According to optB88-vdW, monoclinic Mg4InGaBi2N8 (Pm) has a hole mass (harmonic mean over directions) of 2.302 m_e.

According to PBEsol, orthorhombic BeHgZnSe3 (Imm2) has a hole mass (harmonic mean over directions) of 0.181 m_e, a shear modulus (Hill average) of 26.54 GPa, a Young's modulus (Hill average) of 69.96 GPa, a Poisson's ratio (Hill average) of 0.318 and a longitudinal speed of sound in a polycrystal of 3.955 km/s.

According to LDA, triclinic Al4TeSeS2Br4 (P1) has a hole mass (harmonic mean over directions) of 1.225 m_e.

At the LDA level, tetragonal B2PN (I-42d) shows a hole mass (harmonic mean over directions) of 0.746 m_e, a shear modulus (Hill average) of 233.2 GPa, a Young's modulus (Hill average) of 534.9 GPa, an elastic constant C11 of 512.3 GPa and an elastic constant C12 of 121.3 GPa.